Q: What does optB88-vdW//rev-vdW-DF2 give for the reaction MoHCp(CO)3* → MoH(CO)3* + (Cp)* on Mo(110) precovered with 11.4 O per nm² (cell cross-section 1.75 nm^2) (remark: the same calculation in rev-vdW-DF2 missed its lab check on clean surfaces' barriers; the layer has a lower arrangement that the search missed; the barrier may be far too high, as the path may not begin at the reactant's lowest pose; the layer rearranges into a higher form than its reference, and a lower one may exist; DFT didn't follow the whole path; the clean surface's value is doubtful)?
A: The transition-state energy relative to that on the clean surface, both referenced to the gas phase is 4.12 eV.